Computed values

[r2SCAN+rVV10] hexagonal wurtzite Al0.86B0.14N(0001) slab between the Nb-terminated (111) surfaces of two NbN electrodes shorted together, 8 cation planes thick, ordered alloy with zigzag chains of the rarer cation, rock-salt NbN strained to fit the film, single domain, at the interface that the polarization points away from (remark: not checked against measurements; an electrode reconstructed; an interface reacted): areal number density of film N to electrode Nb contacts = 25.1 per nm², shortest distance from a film nitrogen atom to an electrode niobium atom = 2.18 Å, average N–Nb contact length (N in the film, Nb in the electrode) = 2.44 Å, areal number density of film Al to electrode Nb contacts = 19.7 per nm², shortest distance from a film aluminum atom to an electrode niobium atom = 2.72 Å, average Al–Nb contact length (Al in the film, Nb in the electrode) = 2.94 Å